Ga dangling bond (backed by two As and one O) with Si in place of the Ga near the interface of Al2O3 on Ga-terminated GaAs(001), GaAs side, 0.7 Å from interface 1, i.e. the upper (001) face of GaAs with cation termination meeting Al$_{2}$O$_{3}$ by DFT-r2SCAN (remark: one site in one model; one charge is only metastable; the defect moves or rebonds away from this site; the same calculation in HSE06 missed its lab check) → +2/+1 trap level above the GaAs valence band edge -0.12 eV
H interstitial near where pseudomorphic In$_{0.5}$Ga$_{0.5}$P meets the (001) face of GaAs, in the GaAs, 4.2 Å from interface 1, relaxed at charge +1 with bonds to 1 As + 1 Ga and at charge -1 with bonds to 1 Ga by TASK (remark: one site in one model; a metastable level in HSE06; the same calculation in HSE06 missed its lab check) → +1/0 trap level above the GaAs valence band edge 1.19 eV, 0/-1 trap level above the GaAs valence band edge 0.37 eV
H interstitial near where pseudomorphic Al$_{0.25}$Ga$_{0.75}$As meets the (001) face of GaAs, in the GaAs, 7.0 Å from interface 2, relaxed at charge +1 with bonds to 1 As + 1 Ga and at charge -1 with bonds to 1 Ga by DFT-r2SCAN (remark: one site in one model; a metastable level in HSE06; its depth differs with its charge; the same calculation in HSE06 missed its lab check) → 0/-1 trap level above the GaAs valence band edge 0.23 eV